DFT results

| compound | symmetry | theory | remark | GH [GPa] | Hill Young's modulus EH [GPa] | ν (Hill average) | longitudinal sound speed in the polycrystalline material [km s⁻¹] | S-wave velocity of the polycrystalline material [km s⁻¹] | θD from elastic constants [K] |
|---|---|---|---|---|---|---|---|---|---|
| Te4 V2 Zr1 | C2/m | PET-OMat-S (machine-learned potential) | not the ground state | 29.81 | 73.57 | 0.234 | 3.675 | 2.166 | 240.4 |